1. non-crystalline O0.5714In0.1429Ga0.1429Zn0.1429, Sn substitutional on In (Sn_In), mean over sites, Fermi level at the valence band's top, against grey Sn and tetragonal In: r²SCAN (remark: the same calculation in HSE06 failed its lab check; a learned potential made the glass) formation energy E^f[X^q] at q = +1 -1.22 eV, formation energy E^f[X^q] at q = -1 3.07 eV